First-principles data

Y16Mo15O48Te (P-1) by r²SCANh → r²SCANh bandgap E_g 1.45 eV
Y8Ni3SnF32 (C2/m) by r²SCANh → r²SCANh bandgap E_g 3.81 eV
MoBr2Cl (Pmmn) by r²SCANh → r²SCANh bandgap E_g 3.16 eV, E_g,dir − E_g (r2SCANh) 0.00 eV
Gd3NbO7 (Cmcm) by r²SCANh → r²SCANh bandgap E_g 4.08 eV, E_g,dir − E_g (r2SCANh) 0.22 eV